Simulation summary

compound, symmetry, case, method, remark, result, experimental value
CuBaTeF, P4/nmm, -, WC, -, hole mass (harmonic mean over directions) 0.497 m_e, -
YZnGaO4, R3m, +0.8% biaxial strain in the (10-10) plane, GGA-PBEsol, doubtful, hole mass (harmonic mean over directions) 1.622 m_e, -
GeSi5C6, P3m1, on the lattice of SnSi5C6, r2SCAN+SOC, -, hole mass (harmonic mean over directions) 0.561 m_e, -
SnGeS4, P-3m1, -, mBJ, -, hole mass (harmonic mean over directions) 0.954 m_e, -
Ge2SSe, Pmn2_1, -, GGA-PBE, -, hole mass (harmonic mean over directions) 0.361 m_e, -
Al2GaAs3, Imm2, "-3.6% uniaxial strain along [100], other dimensions held", optB88-vdW, -, hole mass (harmonic mean over directions) 0.201 m_e, -
chalcopyrite CdSiAs2, -, -, MS2, -, hole mass (harmonic mean over directions) 0.178 m_e, -
Al2GaSb3, Imm2, +2% uniaxial strain along [010], r²SCAN, -, hole mass (harmonic mean over directions) 0.140 m_e, -
TiZrPb2O6, P4mm, -, LDA, -, hole mass (harmonic mean over directions) 0.489 m_e, -
ZrSiC2, P6_3mc, -1% biaxial strain in the (0001) plane, GGA-PBEsol, -, "hole mass (harmonic mean over directions) 0.632 m_e; energy relative to the unstrained cell 2.855 meV/atom; mean in-plane stress, positive in tension -3.426 GPa", -
Ge5SiN8, R-3m, -3% biaxial strain in the (0001) plane, GGA-PBE, doubtful, hole mass (harmonic mean over directions) 0.787 m_e; energy relative to the unstrained cell 36.77 meV/atom, -
V2HgCdO7, C2, -, GGA-PBEsol, -, hole mass (harmonic mean over directions) 1.692 m_e, -
Si, I-43m, at 2 GPa, GLLB-SC, -, hole mass (harmonic mean over directions) 0.428 m_e, "Si (Fd-3m) at ambient pressure: hole mass 0.52 m_e (density-of-states, heavy and light bands, split-off band excluded)"
GaInS2, -, "ultrathin sheet, +0.5% uniaxial strain along a shortest lattice vector", GLLB-SC, doubtful, hole mass (harmonic mean over directions) 3.707 m_e, -
Mo3WS12, Pm, -, r2SCAN+rVV10, -, hole mass (harmonic mean over directions) 1.074 m_e, -
Zn2MgO3, C2/m, +1.6% uniaxial strain along [100], GGA-PBE, -, hole mass (harmonic mean over directions) 1.249 m_e, -
TiHfO4, P2_1/m, at 3 GPa, GGA-PBE, doubtful, hole mass (harmonic mean over directions) 1.569 m_e, -
Sn3PbBa2O9, P4/mmm, at 2.5 GPa, r²SCAN, doubtful, hole mass (harmonic mean over directions) 1.571 m_e, -
Ge3N4, I-43d, +2.4% uniaxial strain along [110], GGA-PBEsol, doubtful, hole mass (harmonic mean over directions) 1.481 m_e, -
Ta2SrBa3O9, P6_3/mmc, -1.6% biaxial strain in the (10-10) plane, r²SCAN, -, hole mass (harmonic mean over directions) 2.649 m_e, -
Mo3WS8, -, "ultrathin sheet, +1.5% uniaxial strain along a shortest lattice vector", r²SCAN, -, "hole mass (harmonic mean over directions) 2.230 m_e; energy relative to the unstrained cell 2.542 meV/atom; uniaxial stress, positive in tension 1.918 N/m", -
Ba3GeSe4, P4/mmm, -, r²SCAN, -, hole mass (harmonic mean over directions) 0.350 m_e, -
wurtzite BN, -, +1.2% uniaxial strain along [1-100], GLLB-SC, -, hole mass (harmonic mean over directions) 0.711 m_e, -
Co2CdO4, Pmmn, -, GGA-PBE, doubtful, hole mass (harmonic mean over directions) 3.369 m_e, -